First-principles data

Within r2SCAN+U, Li<sub>2</sub>MnCrO<sub>4</sub> in P-1 is found to have a site magnetic moment (max.) of 3.32 μB, a μ_0M_s of 0.00 T and a ferromagnetic stabilization energy relative to the lowest competing magnetic order of -47.2 meV per magnetic atom.

Cs2CrTiCl6 in C2 was studied in r2SCAN+U, where its site magnetic moment (max.) equals 3.42 μB, its μ_0M_s equals 0.00 T and its ferromagnetic stabilization energy relative to the lowest competing magnetic order equals -78 meV per magnetic atom.

Within DFT (r2SCAN), Cu<sub>2</sub>MnO<sub>4</sub> in P2<sub>1</sub> is found to have a site magnetic moment (max.) of 2.51 μB, a μ_0M_s of 0.00 T and a ferromagnetic stabilization energy relative to the lowest competing magnetic order of -2 meV per magnetic atom.

Within r2SCAN+rVV10, KNiF4 in P21/c is found to have a site magnetic moment (max.) of 0.90 μB, a μ_0M_s of 0.15 T and a ferromagnetic stabilization energy relative to the lowest competing magnetic order of 0.0 meV per magnetic atom.

Within DFT (r2SCAN), PdBF<sub>7</sub> in P2<sub>1</sub> is found to have a site magnetic moment (max.) of 0.11 μB, a μ_0M_s of 0.02 T, an absolute spin polarisation at the Fermi level of 41 % and a ferromagnetic stabilization energy relative to the lowest competing magnetic order of 7 meV per magnetic atom.

Within r2SCAN+rVV10, NaVF<sub>4</sub> in I4<sub>1</sub>md is found to have a site magnetic moment (max.) of 1.49 μB, a μ_0M_s of 0.00 T and a ferromagnetic stabilization energy relative to the lowest competing magnetic order of -49 meV per magnetic atom.

Ni<sub>2</sub>CoCl<sub>6</sub> in P-31m was studied in r2SCAN+U, where its site magnetic moment (max.) equals 2.67 μB, its μ_0M_s equals 0.00 T and its ferromagnetic stabilization energy relative to the lowest competing magnetic order equals 0.0 meV per magnetic atom.

NaPrFe<sub>2</sub>O<sub>5</sub> in P2<sub>1</sub>2<sub>1</sub>2<sub>1</sub> was studied in DFT (r2SCAN) (remark: 4f moments left out), where its site magnetic moment (max.) equals 3.74 μB, its μ_0M_s equals 0.00 T and its ferromagnetic stabilization energy relative to the lowest competing magnetic order equals -313 meV per magnetic atom.